formula; space group; functional; remark; formation energy [eV/atom]
Mg2Hg2S3Se; Cmm2; GGA-PBEsol; -; -0.76
PtPd2Tl; P4/mmm; DFT-LDA; -; -0.17
Nb2SnTe6; C2/m; HSE; doubtful: it includes the strain energy of another functional's geometry; -0.40
Ti5Ir6Al; Immm; HSE; -; -1.10
RuFeP2; P21/m; GGA-PBEsol; -; -0.69
CoAg2Cu2Al5; Cm; r2SCAN+rVV10; -; -0.14
MoSn4C5; P3m1; BEEF-vdW; -; 0.80
Ag2Cu7; Immm; optB86b-vdW; doubtful: it includes the strain energy of another functional's geometry; 0.05
Si2C3; Imm2; optB88-vdW; doubtful: it includes the strain energy of another functional's geometry; 0.48
W2Mo2Se3Te5; Cm; r2SCAN+rVV10; -; -0.35
Al4B3Sb3As4; R3m; GGA-PBEsol; -; 0.08
Li2MgF4; Cmmm; AM05; -; -3.19
CrFe5Al4; P4/mmm; SevenNet-l3i5 (machine-learned potential); -; -0.33
La2C2N4O; C2/c; MACE-MPA-0 (machine-learned potential); -; -1.39
KTlCdSnS4; I222; SCAN; doubtful: it includes the strain energy of another functional's geometry; -0.78
Sr2Pd4ZnPb3; P-4m2; SevenNet-0 (machine-learned potential); -; -0.50
ZrPt6Ag; P4/mmm; GGA-PBEsol; -; -0.55
HfTiTa2Si8; P2; rev-vdW-DF2; -; -0.45
C17Fe5PdO16; P-1; r2SCAN+D3(BJ); -; -0.65
CdZr2Mo; P4/mmm; r²SCAN; -; -0.13
ordered Y2S0.5Se2.5; C2/m; r²SCAN; -; -2.16
Nb3Cr3C2N4; P3m1; WC; doubtful: it includes the strain energy of another functional's geometry; -0.60
HgPt5Pd2; I4/mmm; r2SCAN+SOC; doubtful: it includes the strain energy of another functional's geometry; -0.01
Tl2NiCl5; I4mm; MACE-MPA-0 (machine-learned potential); -; -0.88
CdGePAs; I212121; GGA-PBEsol; -; -0.06
LaY3As4; Cmmm; r²SCAN; -; -1.83
HfAu4; I4/mmm; r²SCAN; -; -0.36
Ti2Co; I4/mcm; GGA-PBEsol; -; -0.29
RhPbS; P21/c; MS-PBEl; doubtful: it includes the strain energy of another functional's geometry; -0.31
Pd6BBi2; Fm-3m; LAK; -; -0.17
LaNi2Al2; P4/nmm; r²SCAN; -; -0.54
ordered Cs0.5Rb1.5S; P-4m2; GGA-PBEsol; -; -1.05